Computed values

* beta-Ca₃Al₂N₄: r2SCAN mean on site force constant (Ca) 129 N/m, mean on site force constant (Al) 339 N/m, mean on site force constant (N) 211 N/m
* AgCuGeSe3 [Cc]: r2SCAN mean on site force constant (Ag) 49 N/m, mean on site force constant (Cu) 65 N/m, mean on site force constant (Ge) 172 N/m, mean on site force constant (Se) 123 N/m